First-principles data

La4ScTe5 (space group No. 166)
functional: r2SCAN+rVV10
density: 6.45 g/cm³
energy above competing phases: 29 meV/atom
cohesive energy: 5.08 eV/atom
states at Fermi level: 0.69 per eV per atom

Co2Be3 (space group Cmcm)
functional: DFT (r2SCAN)
density: 5.52 g/cm³
energy above competing phases: 56 meV/atom
cohesive energy: 4.33 eV/atom
states at Fermi level: 0.47 per eV per atom

EuGd2S4 (space group No. 122)
functional: DFT (r2SCAN)
density: 6.43 g/cm³
energy above competing phases: 23 meV/atom
cohesive energy: 5.53 eV/atom

Fe3Ir5 (space group No. 65)
functional: DFT (r2SCAN)
density: 17.25 g/cm³
energy above competing phases: 42 meV/atom
cohesive energy: 6.32 eV/atom
states at Fermi level: 0.82 per eV per atom

YAuAl (space group No. 62)
functional: DFT (r2SCAN)
density: 8.35 g/cm³
energy above competing phases: -60 meV/atom
cohesive energy: 4.60 eV/atom
states at Fermi level: 0.51 per eV per atom

Ho2NiMnO6 (space group P21/c)
functional: r2SCAN+U
density: 8.37 g/cm³
energy above competing phases: -35 meV/atom

alpha-V2O5 (space group Pmmn)
functional: DFT (r2SCAN)
density: 3.39 g/cm³
energy above competing phases: 12 meV/atom
cohesive energy: 5.83 eV/atom
lab value: density 3.35 g/cm³ (orthorhombic), cohesive energy 5.68 eV per atom (atomization enthalpy at 298 K, from measured heats, thermochemical cycle)

calcium squarate (space group No. 141)
functional: DFT (r2SCAN)
density: 2.08 g/cm³
energy above competing phases: 352 meV/atom
cohesive energy: 6.11 eV/atom

Sn3Te4 (space group R-3m)
functional: r2SCAN+rVV10
density: 6.44 g/cm³
energy above competing phases: -1 meV/atom
cohesive energy: 3.17 eV/atom
states at Fermi level: 0.56 per eV per atom

KNbWO6 (space group No. 46)
functional: DFT (r2SCAN)
density: 4.82 g/cm³
energy above competing phases: -7 meV/atom
cohesive energy: 6.17 eV/atom

cristobalite silica (space group No. 92)
functional: DFT (r2SCAN)
density: 2.32 g/cm³
energy above competing phases: 7 meV/atom
cohesive energy: 6.46 eV/atom
lab value: density 2.3 g/cm³ (cristobalite, listed as specific gravity), cohesive energy 1855.3 kJ/mol (α-cristobalite, 298 K, enthalpy of atomisation from thermochemical data)

FeGa2Al6 (space group No. 189)
functional: r2SCAN+rVV10
density: 4.30 g/cm³
energy above competing phases: 53 meV/atom
cohesive energy: 3.77 eV/atom
states at Fermi level: 0.23 per eV per atom